Simulation summary

At the DFT-r2SCAN level, SrCdBi intermetallic (space group P6̄m2, no. 187) shows a formation energy of -0.5 eV/atom.